{"compound": "metal-ferroelectric-metal stack of (001)-oriented P4mm PbTiO3 and Fe(001) electrodes at zero bias", "system": "17 cation-containing layers, TiO2 facing the electrodes, body-centred cubic Fe strained into registry with the film, atomically abrupt, monodomain", "method": "r2SCAN+rVV10", "remark": "not checked against measurements", "out-of-plane strain in the film's middle (relative to the bulk at the same in-plane lattice) [%]": -1.1, "mean out-of-plane polar cation-anion offset in the bulk [Å]": 0.41}
{"compound": "short-circuited Co/wz-ZnO/Co heterostructure with all layers (0001)-oriented", "system": "t = 8 cation planes, hcp Co with in-plane lattice set to the film's, abrupt interfaces, single polarization domain", "method": "r2SCAN+rVV10", "remark": "not checked against measurements; an electrode reconstructed", "out-of-plane strain in the film's middle (relative to the bulk at the same in-plane lattice) [%]": 0.2}